Computed values

## SiC (P63mc), 4H polytype, in shear on (11-22) along [11-2-3], other stresses relaxed
DFT-PBEsol results
remark: not checked against measurements
critical engineering shear strain at the stress peak: 29.8 %